compound & system & method & remark & result \\
\hline
a-InGaZnO (In:Ga:Zn = 1:1:4) & O vacancy holding one H (charge 0; as H on metal; the missing O was bonded to 1 Ga and 2 Zn; nearest metals Ga at 1.9 Å, Zn at 2.0 Å, Zn at 2.3 Å, In at 2.8 Å and Zn at 3.5 Å) & LAK on r2SCAN geometries & not checked against measurements; a learned potential made the glass; it may ionize in a larger cell; this form is never the stable one in HSE06 & standard deviation of the whole ESR pattern from In, Ga and H hyperfine splittings 513.0 mT; standard deviation of the whole ESR pattern from In, Ga and H hyperfine splittings (without the nucleus that adds most) 5.3 mT; participation ratio of the spin (as a share of a cell of about 160 atoms) 0.033 \\
gallium zinc oxide (amorphous, 5 Ga per 1 Zn) & O vacancy holding one H (charge 0; with one electron trapped on metals) & DFT (r2SCAN) & not checked against measurements; a learned potential made the glass; such forms are almost never the stable ones; some sites may ionize in a larger cell; some sites aren't minima in HSE06 & standard deviation of the whole ESR pattern from In, Ga and H hyperfine splittings (mean over 32 sites) 96.3 mT; standard deviation of the whole ESR pattern from In, Ga and H hyperfine splittings (lowest of 32 sites) 43.8 mT; standard deviation of the whole ESR pattern from In, Ga and H hyperfine splittings (highest of 32 sites) 191.3 mT; scatter (1σ) of the standard deviation of the whole ESR pattern from In, Ga and H hyperfine splittings (over 32 sites) 41.0 mT \\
gallium zinc oxide (amorphous, 1 Ga per 2 Zn) & O vacancy (charge +1; the missing O was bonded to 2 Ga and 1 Zn; nearest metals Zn at 1.4 Å, Ga at 2.1 Å, Ga at 2.5 Å, Ga at 2.7 Å and Ga at 3.3 Å) & HSE06 on r2SCAN geometries & not checked against measurements; a learned potential made the glass; this form is never the stable one in HSE06 & standard deviation of the whole ESR pattern from In, Ga and H hyperfine splittings 78.0 mT; standard deviation of the whole ESR pattern from In, Ga and H hyperfine splittings (without the nucleus that adds most) 1.6 mT; participation ratio of the spin (as a share of a cell of about 160 atoms) 0.038 \\
a-InGaZnO (In:Ga:Zn = 1:4:1) & O vacancy holding one H (charge 0; as H on metal; the missing O was bonded to 1 In and 2 Ga; nearest metals Ga at 1.7 Å, Ga at 1.9 Å, In at 2.4 Å, Ga at 3.4 Å and Zn at 3.5 Å) & LAK on r2SCAN geometries & not checked against measurements; a learned potential made the glass; it may ionize in a larger cell; this form is never the stable one in HSE06 & standard deviation of the whole ESR pattern from In, Ga and H hyperfine splittings 131.7 mT; standard deviation of the whole ESR pattern from In, Ga and H hyperfine splittings (without the nucleus that adds most) 39.4 mT; participation ratio of the spin (as a share of a cell of about 170 atoms) 0.025 \\